Computed values

At the r2SCAN+rVV10 level, EtSH adsorbed on hydroxylated tetragonal SrTiO3(001), SrO-ended, with 3.3 OH that bridge two Sr and 3.3 lattice OH per nm² (molecularly adsorbed at 0.83 per nm²) (remark: not checked against measurements; the real surface's reconstruction is left out; the surface is metastable, as it has a lower form; at best metastable, as a reacted form is lower in r2SCAN+rVV10) shows an E_slab+ads − E_slab − E_ads,free of -0.82 eV.
At the PBEsol level, Sc_Cu at the 60° 1/2⟨110⟩ dislocation in copper (Fm-3m) (b = 1/2⟨110⟩, line direction ⟨110⟩, slip plane (111), defect spacing of 7.6 Å along the line) (remark: the same calculation in r2SCAN missed its lab check) shows a defect–dislocation interaction energy, with attraction counted as positive of 0.48 eV.
At the r2SCAN level, an O atom (bonded to 3 In and 1 Ga; to 2 In and 1 Ga without the defect; 3.10 Å from the defect) at an O vacancy holding two H (charge +2; as one H on metal and a hydroxyl; the missing O was bonded to 2 In, 1 Ga and 1 Zn; nearest metals Zn at 2.0 Å, In at 2.2 Å, In at 2.3 Å, Ga at 2.5 Å and In at 3.4 Å) in amorphous multicomponent oxide with In, Ga and Zn cations in a mole ratio of 1:2:1 (remark: such values missed their lab check; a learned potential made the glass; the sign means little, as η is near 1) shows an electric quadrupole coupling constant C_Q of the O-17 nucleus of 2.41 MHz and an electric-field-gradient (EFG) asymmetry η of 0.91.
According to HSE06, Sb migration by the vacancy mechanism in 3C-SiC (F-43m) (path: the lowest for long-range travel, on Si's site, paired with a vacancy of Si, charge +1) (remark: not checked against measurements) has a migration barrier of 6.48 eV, a migration volume (positive if pressure raises the barrier) of 11.7 Å^3, a lowest slope of migration energy vs. tensile biaxial strain in the (001) plane among hop orientations of -355 meV/%, a highest slope of migration energy vs. tensile biaxial strain in the (001) plane among hop orientations of 33 meV/%, a (∂E_m/∂ε)_min over orientations, uniaxial stress along [110], tension positive of -197 meV/% and a max. dE_m/dε over orientations (uniaxial stress ∥ [110], tensile ε > 0) of 48 meV/%.
At the optB88-vdW//rev-vdW-DF2 level, θ-CuAl₂(101), Al/Cu-terminated, covered by an atomic C adlayer (supercell area of 1.41 nm²) (remark: not checked against measurements; the surface itself rearranges) shows an average formation energy per adsorbate with respect to CH₄ and H₂ gases, 0.7 adsorbates/nm² of 2.12 eV.
At the harmonic transition-state theory on rev-vdW-DF2 level, the surface reaction cyclo[CH(SiI₃)CHCHCHCH](ads) → Cp(ads) + SiI₃(ads) on Si-terminated HfSi(210) (b < c < a setting) (remark: this method missed its lab check on barriers; an adsorbate has partly split; it probably has a faster way to split; further bonds break past the saddle) shows a 300 °C reverse rate constant per site at unit coverages, log10(k/s⁻¹) of -3.4.
At the r2SCAN+rVV10 level, Ge(110), with one H on each top Ge atom, after adsorbing 8.8 H per nm² (1.36 nm² cell) (remark: a rebuilt layer, which a real surface needn't reach; from a provisional projection) shows a mean ICOHP of the intact Ge–Ge back bonds before modification, for surface Ge bonded to 1 H of the added atoms of -5.28 eV and a back-bond strength as mean ICOHP after modification, intact Ge–Ge bonds of surface Ge bonded to 1 added H of -5.37 eV.
At the r2SCAN+rVV10 on rescaled r2SCAN geometries level, the Sᵢ defect in titanium monosilicide (Pnma) (most favorable position, S surrounded by 4 Ti and 4 Si atoms, with respect to S in gaseous S₂) (remark: not checked against measurements) shows a solution energy E_sol excluding zero-point energy of 2.25 eV and a solution energy including r2SCAN zero-point energy of 2.29 eV.